DFT results

crystal & symmetry & theory & m$_{h}$* (harmonic average over directions) [m_e] \\
\hline
ZrTi3S2O6 & C2/m & r2SCAN+rVV10 & 0.473 \\